1. WTeSe in Pnnm, no. 58: r²SCAN volume 24.5 Å³/atom
2. CrHf2N4 in Pnma: r²SCAN bulk modulus 250 GPa
3. ScFeGe in Pnma, no. 62: r²SCAN density 5.89 g/cm³, cohesive energy 4.77 eV/atom, states at Fermi level 0.626 per eV per atom
4. Hf2OsAl3 in P6_3/mmc, no. 194: r²SCAN bulk modulus 166 GPa
5. BiV2Te3I in P3m1, no. 156, (10-15) facet: r²SCAN+D4 (remark: may be polar) surface energy 0.49 J/m2
6. Nb2PdSe6 in Cc, no. 9: r²SCAN+rVV10 density 6.17 g/cm³, energy above competing phases 16 meV/atom, cohesive energy 4.60 eV/atom, states at Fermi level 0.17 per eV per atom
7. HgZn2S3 in Fdd2: the study of doping limits (r²SCAN, against HSE06's band edges) n-type doping limit below the conduction-band bottom 0.08 eV, p-type doping limit above the valence-band top -0.08 eV, lower doping limit -0.08 eV
8. CoNi2 in P-3m1, no. 164, (0001) facet: r²SCAN (remark: on (0001), with the saddle 0.41 eV below the gas) barrier to splitting gaseous H2S in r2SCAN 0.00 eV